Calculated properties

excess boron atom in a-Ti₃₇Al₂₇C₃₆, in one cell, at the highest saddle of the easiest endless path, with nearby atoms Al 2.01, Al 2.03, Al 2.20, Al 2.29, Ti 2.29 Å away by r²SCAN (remark: a learned potential made the glass) => approximate V̄_B per atom 10.4 Å3, displacement of the most displaced host atom (Al) 0.87 Å